## amorphous InGaZnO₄, In atom (with a share of the trapped electrons; neighbours O at 2.10, 2.14 and 2.15 Å; nearest metal In at 2.87 Å; 3.4 Å from the defect) at interstitial H (charge -1; as a hydroxyl; nearest metals Ga at 2.4 Å, Ga at 2.4 Å, Zn at 2.6 Å, Zn at 3.1 Å and Zn at 3.1 Å)
LAK on r2SCAN geometries results
remark: such values missed their lab check, which had only other elements; a learned potential made the glass; metals trap two of the electrons, and in HSE06 such forms are almost never as stable as charge +1; includes a lasting rearrangement of the glass
indium-115 quadrupolar coupling C_Q: -233 MHz
η_Q: 0.33